Relaxed structures from a DFT study of HfCp(NMe2)3 adsorbed on bare Rh(111)

They can include metastable forms and reference structures, such as a clean host or a free molecule. Learned potentials proposed many of the starting structures, and made any amorphous part.

A slab (C11H23HfN3Rh64), relaxed in r2SCAN+rVV10 with the first 32 atoms held:
102
Lattice="10.7142 0 0 -5.3571 9.2788 0 0 0 30" pbc="T T F"
Rh 0 1.546 5
Rh 2.679 1.546 5
Rh 5.357 1.546 5
Rh 8.036 1.546 5
Rh -1.339 3.866 5
Rh 1.339 3.866 5
Rh 4.018 3.866 5
Rh 6.696 3.866 5
Rh -2.679 6.186 5
Rh 0 6.186 5
Rh 2.679 6.186 5
Rh 5.357 6.186 5
Rh -4.018 8.506 5
Rh -1.339 8.506 5
Rh 1.339 8.506 5
Rh 4.018 8.506 5
Rh 1.339 0.773 7.187
Rh 4.018 0.773 7.187
Rh 6.696 0.773 7.187
Rh 9.375 0.773 7.187
Rh 0 3.093 7.187
Rh 2.679 3.093 7.187
Rh 5.357 3.093 7.187
Rh 8.036 3.093 7.187
Rh -1.339 5.413 7.187
Rh 1.339 5.413 7.187
Rh 4.018 5.413 7.187
Rh 6.696 5.413 7.187
Rh -2.679 7.732 7.187
Rh 0 7.732 7.187
Rh 2.679 7.732 7.187
Rh 5.357 7.732 7.187
Rh 2.68 0.004 9.314
Rh 10.695 0.016 9.338
Rh -1.332 2.321 9.343
Rh 1.329 2.328 9.341
Rh 4.014 2.313 9.343
Rh -0.008 4.636 9.335
Rh 2.653 4.63 9.34
Rh 5.355 4.622 9.322
Rh 8.03 4.622 9.323
Rh -1.339 6.964 9.316
Rh 1.333 6.973 9.335
Rh 4.001 6.968 9.32
Rh 6.685 6.957 9.313
Rh 5.375 0.019 9.401
Rh 8.02 0.025 9.397
Rh 6.702 2.303 9.391
Rh 2.686 1.527 11.454
Rh -1.383 3.91 11.502
Rh 3.975 3.88 11.466
Rh 6.662 3.896 11.472
Rh -2.713 6.201 11.47
Rh -0.027 6.207 11.452
Rh 2.668 6.161 11.458
Rh 5.348 6.182 11.466
Rh -4.011 8.462 11.465
Rh -1.363 8.501 11.467
Rh 4.029 8.46 11.473
Rh 0.048 1.46 11.601
Rh 1.277 3.876 11.611
Rh 5.297 1.579 11.748
Rh 8.074 1.595 11.741
Rh 1.347 8.453 11.699
C 0.308 3.51 13.54
C -1.177 3.566 13.516
C -0.509 1.293 13.643
C 0.662 2.101 13.613
C 8.994 2.156 13.64
H 3.286 0.579 13.811
H 4.008 3.786 13.817
N 1.343 8.054 13.819
Hf 6.811 0.898 13.931
H 1.636 1.758 13.919
N 4.97 1.887 13.912
H 0.184 6.289 13.914
H 2.618 6.356 13.886
H 10.212 0.272 14.006
H 5.771 3.841 13.97
H -0.753 7.779 13.956
H 3.449 7.899 14.037
H 0.875 4.244 14.113
H -1.684 4.355 14.069
C 4.879 3.295 14.296
C 0.173 7.321 14.303
C 2.535 7.369 14.323
C 3.923 1.072 14.557
H 8.425 2.118 14.607
H 4.36 0.285 15.185
H 3.306 1.693 15.212
H 4.773 3.399 15.383
H 0.181 7.276 15.403
H 2.486 7.275 15.417
H 9.014 0.232 15.863
N 7.055 1.026 16.021
C 8.323 0.633 16.609
H 5.206 1.788 16.684
C 6.184 1.506 17.07
H 8.83 1.484 17.095
H 2.833 9.133 17.375
H 6.607 2.385 17.582
H 6.024 0.737 17.843

A slab (C11H23HfN3Rh64), relaxed in rev-vdW-DF2 with the first 32 atoms held:
102
Lattice="10.7806 0 0 -5.3903 9.3363 0 0 0 30.186" pbc="T T F"
Rh 0 1.556 5.031
Rh 2.696 1.556 5.031
Rh 5.39 1.556 5.031
Rh 8.086 1.556 5.031
Rh -1.347 3.89 5.031
Rh 1.347 3.89 5.031
Rh 4.043 3.89 5.031
Rh 6.737 3.89 5.031
Rh -2.696 6.224 5.031
Rh 0 6.224 5.031
Rh 2.696 6.224 5.031
Rh 5.39 6.224 5.031
Rh -4.043 8.559 5.031
Rh -1.347 8.559 5.031
Rh 1.347 8.559 5.031
Rh 4.043 8.559 5.031
Rh 1.347 0.778 7.232
Rh 4.043 0.778 7.232
Rh 6.737 0.778 7.232
Rh 9.433 0.778 7.232
Rh 0 3.112 7.232
Rh 2.696 3.112 7.232
Rh 5.39 3.112 7.232
Rh 8.086 3.112 7.232
Rh -1.347 5.447 7.232
Rh 1.347 5.447 7.232
Rh 4.043 5.447 7.232
Rh 6.738 5.447 7.232
Rh -2.696 7.78 7.232
Rh 0 7.78 7.232
Rh 2.696 7.78 7.232
Rh 5.39 7.78 7.232
Rh 2.696 0.005 9.38
Rh 10.762 0.012 9.399
Rh -1.338 2.335 9.401
Rh 1.336 2.34 9.408
Rh 4.042 2.327 9.408
Rh 6.747 2.319 9.443
Rh -0.006 4.665 9.394
Rh 2.668 4.658 9.396
Rh 5.384 4.655 9.377
Rh 8.08 4.657 9.381
Rh -1.348 7.012 9.378
Rh 1.339 7.016 9.393
Rh 4.024 7.01 9.381
Rh 6.726 7.001 9.375
Rh 5.409 0.025 9.47
Rh 8.069 0.021 9.458
Rh 2.707 1.537 11.533
Rh 3.999 3.909 11.532
Rh 6.707 3.931 11.529
Rh -2.725 6.242 11.54
Rh -0.027 6.238 11.52
Rh 2.683 6.193 11.528
Rh 5.378 6.222 11.539
Rh -4.035 8.514 11.541
Rh -1.374 8.563 11.547
Rh -1.382 3.933 11.562
Rh 4.047 8.506 11.55
Rh 0.043 1.458 11.677
Rh 1.288 3.883 11.689
Rh 5.344 1.624 11.816
Rh 8.112 1.605 11.787
Rh 1.343 8.496 11.777
C 0.343 3.454 13.625
C -1.143 3.584 13.579
C -0.596 1.274 13.725
C 0.62 2.019 13.713
C 9.021 2.201 13.682
H -0.066 6.395 13.86
N 1.301 8.031 13.92
Hf 6.952 0.813 13.998
H 1.564 1.598 14.041
N 5.227 2.031 13.997
H 6.56 3.709 14.009
H 2.485 6.251 13.959
H 10.124 0.251 14.104
H 4.84 4.128 14.096
H -1.619 4.395 14.145
H -0.818 7.984 14.121
H 0.931 4.166 14.222
H 3.399 7.761 14.168
H 3.599 0.705 14.29
H 3.208 2.452 14.365
C 5.593 3.39 14.441
C 2.45 7.264 14.422
C 0.068 7.379 14.369
C 3.956 1.687 14.634
H 8.402 2.214 14.624
H 5.659 3.424 15.547
H 2.38 7.15 15.521
H 0.103 7.191 15.46
H 4.057 1.685 15.737
N 7.452 0.831 16.047
H 5.509 0.005 16.312
H 9.42 1.591 16.272
C 6.406 0.277 16.894
C 8.597 1.175 16.87
H 8.995 0.284 17.401
H 1.35 8.697 17.425
H 6.08 0.999 17.671
H 8.333 1.919 17.651

A slab (C11H23HfN3Rh64), relaxed in vdW-DF2 with the first 32 atoms held:
102
Lattice="11.1738 0 0 -5.5869 9.6768 0 0 0 31.287" pbc="T T F"
Rh 0 1.612 5.214
Rh 2.794 1.612 5.214
Rh 5.587 1.612 5.214
Rh 8.381 1.612 5.214
Rh -1.396 4.032 5.214
Rh 1.396 4.032 5.214
Rh 4.19 4.032 5.214
Rh 6.983 4.032 5.214
Rh -2.794 6.451 5.214
Rh 0 6.451 5.214
Rh 2.794 6.451 5.214
Rh 5.587 6.451 5.214
Rh -4.19 8.871 5.214
Rh -1.396 8.871 5.214
Rh 1.396 8.871 5.214
Rh 4.19 8.871 5.214
Rh 1.396 0.806 7.495
Rh 4.19 0.806 7.495
Rh 6.983 0.806 7.495
Rh 9.777 0.806 7.495
Rh 0 3.226 7.495
Rh 2.794 3.226 7.495
Rh 5.587 3.226 7.495
Rh 8.381 3.226 7.495
Rh -1.396 5.645 7.495
Rh 1.396 5.645 7.495
Rh 4.19 5.645 7.495
Rh 6.983 5.645 7.495
Rh -2.794 8.064 7.495
Rh 0 8.064 7.495
Rh 2.794 8.064 7.495
Rh 5.587 8.064 7.495
Rh 2.796 0.006 9.709
Rh 11.147 0.023 9.748
Rh 1.382 2.426 9.744
Rh 4.196 2.412 9.743
Rh -0.011 4.831 9.731
Rh 2.762 4.826 9.733
Rh 5.585 4.821 9.714
Rh 8.377 4.82 9.716
Rh -1.395 7.267 9.706
Rh 1.391 7.279 9.732
Rh 4.17 7.269 9.715
Rh 6.969 7.255 9.71
Rh 5.614 0.03 9.82
Rh 8.356 0.029 9.827
Rh -1.392 2.419 9.75
Rh 7 2.396 9.799
Rh 2.829 1.59 11.928
Rh 4.151 4.052 11.942
Rh 6.964 4.072 11.944
Rh 2.784 6.418 11.934
Rh -0.028 6.473 11.915
Rh -1.438 4.088 12.007
Rh 5.575 6.445 11.959
Rh -2.823 6.472 11.956
Rh -4.18 8.819 11.957
Rh 4.196 8.813 11.971
Rh -1.424 8.872 11.955
Rh 0.067 1.5 12.111
Rh 1.337 4.036 12.101
Rh 5.559 1.684 12.289
Rh 1.385 8.806 12.254
Rh 8.447 1.672 12.373
C 0.382 3.649 14.138
C -1.105 3.756 14.099
C -0.501 1.464 14.293
C 0.69 2.229 14.253
C 9.492 2.366 14.274
H 1.654 1.834 14.51
N 1.272 8.373 14.495
H 10.645 0.44 14.631
Hf 7.128 0.839 14.559
H 4.946 4.177 14.644
H -1.587 4.579 14.619
H 2.324 6.514 14.625
N 5.405 2.087 14.667
H 6.671 3.818 14.696
H 0.978 4.395 14.658
H -0.166 6.802 14.714
H 3.35 7.941 14.741
H -0.859 8.419 14.66
H 3.777 0.728 14.864
H 3.36 2.442 15.042
C 2.38 7.534 15.03
C -0.012 7.841 15.031
C 5.694 3.497 15.069
H 8.857 2.323 15.172
C 4.112 1.683 15.267
H 2.318 7.482 16.125
H 0.001 7.874 16.131
H 5.679 3.598 16.162
H 3.944 9.546 16.347
H 4.187 1.605 16.361
N 7.681 0.893 16.629
C 8.972 0.388 17.127
H 5.95 1.82 17.441
H 9.611 1.205 17.502
C 6.936 1.481 17.751
H 3.244 9.353 17.953
H 7.467 2.343 18.187
H 6.795 0.748 18.56
